hexagonal BaSn3O4 in P-62c, No. 190, temperature: 300 | PET-MAD, anharmonic (SCPH), on a structure that the potential relaxed and DFT didn't | lowest static mode wavenumber in the superlattice at 300 K from SCPH using a machine-learned force field: 30 1/cm | static-limit frequency of the lowest-lying mode that doubles the unit cell, from SCPH at 300 K with a machine-learned force field: 30 1/cm | static frequency of the lowest-lying zone-centre optic mode, provided it is polar, at 300 K by SCPH with a machine-learning interatomic potential: 61 1/cm | degree of anharmonicity at 300 K with zero-point vibrations included (SCPH, ML potential): 0.24 | MLIP-based SCPH lattice vibrational free energy at 300 K: 1.4 meV/atom | minimum T with no imaginary phonon modes (SCPH + MLIP): 0.0 K
monoclinic Ca2(O2)F2 in C2/m, No. 12, temperature: 300 | PET-OMAD, anharmonic (SCPH), on a structure that the potential relaxed and DFT didn't | lowest static mode wavenumber in the superlattice at 300 K from SCPH using a machine-learned force field: 88 1/cm | static-limit frequency of the lowest-lying mode that doubles the unit cell, from SCPH at 300 K with a machine-learned force field: 90 1/cm | degree of anharmonicity at 300 K with zero-point vibrations included (SCPH, ML potential): 0.28 | MLIP-based SCPH lattice vibrational free energy at 300 K: 24.8 meV/atom | minimum T with no imaginary phonon modes (SCPH + MLIP): 0.0 K | anharmonicity measure σ^A at 300 K without zero-point motion (SCPH, machine-learned potential): 0.27
cubic magnesium sulfide in F-43m, No. 216, temperature: 300 | PET-OMAD, anharmonic (SCPH), on a structure that the potential relaxed and DFT didn't | lowest static mode wavenumber in the superlattice at 300 K from SCPH using a machine-learned force field: 45 1/cm | static-limit frequency of the lowest-lying mode that doubles the unit cell, from SCPH at 300 K with a machine-learned force field: 77 1/cm | static frequency of the lowest-lying zone-centre optic mode, provided it is polar, at 300 K by SCPH with a machine-learning interatomic potential: 317 1/cm | degree of anharmonicity at 300 K with zero-point vibrations included (SCPH, ML potential): 0.24 | MLIP-based SCPH lattice vibrational free energy at 300 K: 5.9 meV/atom | minimum T with no imaginary phonon modes (SCPH + MLIP): 0.0 K
fcc lanthanum in Fm-3m, No. 225, temperature: 300 | PET-OMat, anharmonic (SCPH), on a structure that the potential relaxed and DFT didn't | lowest static mode wavenumber in the superlattice at 300 K from SCPH using a machine-learned force field: 24 1/cm | static-limit frequency of the lowest-lying mode that doubles the unit cell, from SCPH at 300 K with a machine-learned force field: 27 1/cm | degree of anharmonicity at 300 K with zero-point vibrations included (SCPH, ML potential): 0.25 | MLIP-based SCPH lattice vibrational free energy at 300 K: -99.2 meV/atom | minimum T with no imaginary phonon modes (SCPH + MLIP): 0.0 K | anharmonicity measure σ^A at 300 K without zero-point motion (SCPH, machine-learned potential): 0.25
BeNi7Sn8(BO3)16 in R-3, temperature: 300 | PET-OMat, anharmonic (SCPH), on a structure that the potential relaxed and DFT didn't | lowest static mode wavenumber in the superlattice at 300 K from SCPH using a machine-learned force field: -128 1/cm | static-limit frequency of the lowest-lying mode that doubles the unit cell, from SCPH at 300 K with a machine-learned force field: -128 1/cm | static frequency of the lowest-lying zone-centre optic mode, provided it is polar, at 300 K by SCPH with a machine-learning interatomic potential: -121 1/cm | degree of anharmonicity at 300 K with zero-point vibrations included (SCPH, ML potential): 0.25 | anharmonicity measure σ^A at 300 K without zero-point motion (SCPH, machine-learned potential): 0.24